DFT results

rearranged form of amorphous Si3N4 with F and NH, one impact of a neutral 25 eV Ne atom, incident along the normal, on a line that passes 1.77 Å from H 0.7 Å above the top and 1.30 Å from N at the top, slab at 0 K / r²SCAN molecular dynamics (remark: not checked against measurements; one trajectory, not a mean; a learned potential made the glass) / kinetic energy of the reflected Ne 5.65 eV / share of its energy that the reflected Ne keeps 22.6 % / exit angle of the reflected Ne (from the normal) 44 degrees / scattering angle of the reflected Ne (from its incident direction) 136 degrees